formula  case  method  remark  result
TiO2 (rutile)  monodomain epitaxial (001) film, misfit strain -0.5%, P42/mnm symmetry, a ≤ b in the ideal rutile setting, at 0 K and constant strain  GGA-PBEsol  the same calculation in r2SCAN+rVV10 missed its lab check; its symmetry isn't settled; undoped rutile TiO2 comes out much too soft  out-of-plane εr between E = −1 and +1 MV/cm 385; P_ind normal to the film (E = 1 MV/cm) 34.04 μC/cm2; capacitive energy density at 1 MV/cm (E ⊥ film plane) 11.91 J/cm³
rutile cell of 8 TiO2 formula units with substitution of 1 Ba for Ti and 2 F for O  lowest-energy ordering found, stress-free Imm2 structure, ideal rutile setting with a ≤ b, clamped single-domain response at 0 K  DFT-LDA  the same calculation in r2SCAN+rVV10 missed its lab check; the rutile cell is partly reconstructed; undoped rutile TiO2 comes out much too soft  b-axis large-signal dielectric constant κ for a ±1 MV/cm field swing 29.1; b-axis induced polarization at E = 1 MV/cm (stiffer bias polarity) 2.47 μC/cm2; stored energy density U under an electric field of 1 MV/cm in the less polarizable sense along b 1.22 J/cm³; P(1 MV/cm) − P(0) along the softer sense of b 2.50 μC/cm2; charged energy density for a b-axis field of 1 MV/cm with the dielectrically softer polarity 1.25 J/cm³
RP-structured Sr3Zr2O7  stress-free, space group Cmc21, the ideal Ruddlesden-Popper cell's axes a ≤ b, single domain at 0 K and fixed strain  GGA-PBEsol  not checked against measurements  b-axis large-signal dielectric constant κ for a ±1 MV/cm field swing 32.4; b-axis induced polarization at E = 1 MV/cm (stiffer bias polarity) 2.75 μC/cm2; stored energy density U under an electric field of 1 MV/cm in the less polarizable sense along b 1.36 J/cm³; P(1 MV/cm) − P(0) along the softer sense of b 2.81 μC/cm2; charged energy density for a b-axis field of 1 MV/cm with the dielectrically softer polarity 1.41 J/cm³
rutile TiO2 with 2 Sc for Ti and 1 O vacancy in 8 formula units  lowest arrangement found, (101) film clamped to the lattice of SnO2, space group P1, the ideal rutile cell's axes, single domain at 0 K and fixed strain  GGA-PBEsol  the same calculation in r2SCAN+rVV10 missed its lab check; undoped rutile TiO2 comes out much too soft  out-of-plane εr between E = −1 and +1 MV/cm 43.5; out-of-plane polarization change ΔP⊥ under a field of 1 MV/cm applied in the stiffer sense 3.75 μC/cm2; energy stored per unit volume at a through-thickness field of 1 MV/cm of the stiffer polarity 1.86 J/cm³
RP-structured Ca4Sn3O10  stress-free, space group P21/c, the ideal Ruddlesden-Popper cell's axes a ≤ b, single domain at 0 K and fixed strain  DFT-LDA  not checked against measurements; the Ruddlesden-Popper cell can't hold tilts that may lower it  differential permittivity along c averaged over fields from −1 to +1 MV/cm 15.7; induced polarisation along the c axis at 1 MV/cm 1.30 μC/cm2; energy stored per unit volume in a 1 MV/cm field parallel to c 0.65 J/cm³
rutile TiO2 with 1 Sc for Ti and 1 Sb for Ti in 8 formula units  lowest arrangement found, stress-free, space group C2/m, the ideal rutile cell's axes a ≤ b, single domain at 0 K and fixed strain  GGA-PBEsol  the same calculation in r2SCAN+rVV10 missed its lab check; undoped rutile TiO2 comes out much too soft  differential permittivity along c averaged over fields from −1 to +1 MV/cm 186; induced polarisation along the c axis at 1 MV/cm 16.41 μC/cm2; energy stored per unit volume in a 1 MV/cm field parallel to c 7.05 J/cm³
RP-structured Ca2ZrO4  (001) film at +2% biaxial strain, space group Pbca, the ideal Ruddlesden-Popper cell's axes a ≤ b, single domain at 0 K and fixed strain  GGA-PBEsol  not checked against measurements  out-of-plane εr between E = −1 and +1 MV/cm 14.4; P_ind normal to the film (E = 1 MV/cm) 1.19 μC/cm2; capacitive energy density at 1 MV/cm (E ⊥ film plane) 0.59 J/cm³
perovskite SrTiO3  (110) film at +3% biaxial strain, space group Cc, pseudocubic axes a ≤ b, single domain at 0 K and fixed strain  DFT-LDA  the same calculation in r2SCAN+rVV10 missed its lab check; seems to include a switch that may be irreversible; the cell is polar, so this may be a frozen ferroelectric's response; omits the quantum motion that keeps real SrTiO3 non-polar  out-of-plane εr between E = −1 and +1 MV/cm 221; P_ind normal to the film (E = 1 MV/cm) 19.44 μC/cm2; capacitive energy density at 1 MV/cm (E ⊥ film plane) 3.58 J/cm³
rutile TiO2/GeO2 (101) superlattice  period of 2 + 1 cation planes, zero-stress cell, P21/c symmetry, axes of the ideal rutile cell, single domain, constant strain, T = 0 K  r2SCAN+rVV10 with PBEsol's Born charges and ε∞  this method missed its lab check; undoped rutile TiO2 comes out much too soft  dielectric constant κ normal to the layers, averaged over the field range ±1 MV/cm 35.2; out-of-plane ΔP at E = 1 MV/cm 3.03 μC/cm2; energy stored per unit volume at 1 MV/cm along the layer normal 1.52 J/cm³
rutile TiO2  (111) film strained 25% of the way to the lattice of MoO2, space group C2/c, the ideal rutile cell's axes a ≤ b, single domain at 0 K and fixed strain  GGA-PBEsol  the same calculation in r2SCAN+rVV10 missed its lab check; undoped rutile TiO2 comes out much too soft  out-of-plane εr between E = −1 and +1 MV/cm 291; P_ind normal to the film (E = 1 MV/cm) 25.65 μC/cm2; capacitive energy density at 1 MV/cm (E ⊥ film plane) 11.60 J/cm³
perovskite SrHfO3 with 1 Ga and 1 Nb both substituting for Hf per 8 formula units  lowest arrangement found, stress-free, space group P-1, pseudocubic axes a ≤ b ≤ c, single domain at 0 K and fixed strain  GGA-PBEsol  not checked against measurements  differential permittivity along c averaged over fields from −1 to +1 MV/cm 37.5; induced polarisation along the c axis at 1 MV/cm 3.23 μC/cm2; energy stored per unit volume in a 1 MV/cm field parallel to c 1.62 J/cm³
TiO2 (rutile)  (100) film coherently strained to WO2, space group C2, axes of the ideal rutile cell, single domain at 0 K and constant strain  DFT-LDA  the same calculation in r2SCAN+rVV10 missed its lab check; one mode may be slightly unstable; undoped rutile TiO2 comes out much too soft  out-of-plane εr between E = −1 and +1 MV/cm 84.4; P_ind normal to the film (E = 1 MV/cm) 7.38 μC/cm2; capacitive energy density at 1 MV/cm (E ⊥ film plane) 3.80 J/cm³
(Ca, F) co-doped anatase TiO2 (1 Ca_Ti + 2 F_O in 8 f.u.)  lowest-energy arrangement identified, zero stress, space group P-42m, ideal anatase setting with a ≤ b, monodomain, clamped (constant-strain) response at 0 K  DFT-LDA  the same calculation in r2SCAN+rVV10 missed its lab check  b-axis large-signal dielectric constant κ for a ±1 MV/cm field swing 38.7; induced polarization ΔP along b at E = 1 MV/cm 3.34 μC/cm2; dielectric energy density at an applied field of 1 MV/cm in the b direction 1.67 J/cm³
rutile TiO2 with 1 Bi for Ti and 1 F for O in 8 formula units  lowest arrangement found, stress-free, space group Cm, the ideal rutile cell's axes a ≤ b, single domain at 0 K and fixed strain  GGA-PBEsol  the same calculation in r2SCAN+rVV10 missed its lab check; undoped rutile TiO2 comes out much too soft  differential permittivity along c averaged over fields from −1 to +1 MV/cm 60.1; ΔPc at 1 MV/cm (E ∥ c, stiffer sense) 5.15 μC/cm2; electrostatic energy density stored under a c-axis field of 1 MV/cm in the stiffer sense 2.56 J/cm³; induced polarization at 1 MV/cm in the softer direction along the c axis 5.32 μC/cm2; volumetric energy density stored on charging to 1 MV/cm along c with the softer bias polarity 2.67 J/cm³
perovskite SrTiO3 supercell of 8 formula units with 1 Ti replaced by Mg and 1 O removed  lowest-energy config. found, stress = 0, SG P1, pseudocubic a ≤ b ≤ c, single domain, 0 K, const. strain  r2SCAN+rVV10 with PBEsol's Born charges and ε∞  this method missed its lab check; the cell is polar, so this may be a frozen ferroelectric's response; its symmetry isn't settled; omits the quantum motion that keeps real SrTiO3 non-polar  differential permittivity along c averaged over fields from −1 to +1 MV/cm 155; ΔPc at 1 MV/cm (E ∥ c, stiffer sense) 13.47 μC/cm2; electrostatic energy density stored under a c-axis field of 1 MV/cm in the stiffer sense 4.38 J/cm³; induced polarization at 1 MV/cm in the softer direction along the c axis 13.82 μC/cm2; volumetric energy density stored on charging to 1 MV/cm along c with the softer bias polarity 4.20 J/cm³
vacancy-containing SrTiO3 perovskite (1 Ti-site and 2 O-site vacancies in 4 formula units)  minimum-energy arrangement among those tried, cell and ions relaxed to zero stress, Cm, pseudocubic directions a ≤ b ≤ c, single-domain state, fixed cell, 0 K  DFT-LDA  the same calculation in r2SCAN+rVV10 missed its lab check; functionals disagree on whether it's polar; the cell is polar, so this may be a frozen ferroelectric's response; omits the quantum motion that keeps real SrTiO3 non-polar  differential permittivity along c averaged over fields from −1 to +1 MV/cm 78.9; induced polarisation along the c axis at 1 MV/cm 6.90 μC/cm2; energy stored per unit volume in a 1 MV/cm field parallel to c 2.82 J/cm³